Simulation summary

Compound; Symmetry; Theory; Remark; E_form [eV atom⁻¹]
Mg5BeS3Te3; Cm; rSCAN; doubtful: it includes the strain energy of another functional's geometry; -1.23
hexagonal Sr2Pt3Zn6; P-62m, #189; r²SCAN; -; -0.55